First-principles data

HgInSbSe [R3m], on the lattice of CdInSbSe; SevenNet-l3i5 (machine-learned potential); elastic modulus C44: 11.85 GPa; Poisson's ratio from the Hill-averaged bulk and shear moduli: 0.360; aggregate compressional wave velocity VP: 3.025 km/s; aggregate shear-wave velocity VS: 1.416 km/s; θD^el: 147.0 K
SrTaAsO6 [P312]; MACE-MPA-0 (machine-learned potential); elastic modulus C44: 33.01 GPa; Poisson's ratio from the Hill-averaged bulk and shear moduli: 0.293; aggregate compressional wave velocity VP: 5.171 km/s; aggregate shear-wave velocity VS: 2.799 km/s; θD^el: 385.0 K
Mn5SeTe4 [I-4m2], on the lattice of Cd5SeTe4; HSE06 hybrid DFT; elastic modulus C44: 18.87 GPa; maximum local spin moment: 4.755 Bohr magnetons; Poisson's ratio from the Hill-averaged bulk and shear moduli: 0.299; aggregate compressional wave velocity VP: 3.450 km/s; aggregate shear-wave velocity VS: 1.848 km/s; θD^el: 189.7 K
GaAgZr [P6̄2m, no. 189]; PET-MAD-S 1.6 (machine-learned potential); elastic modulus C44: 57.16 GPa; Poisson's ratio from the Hill-averaged bulk and shear moduli: 0.367; aggregate compressional wave velocity VP: 4.501 km/s; aggregate shear-wave velocity VS: 2.061 km/s; θD^el: 261.2 K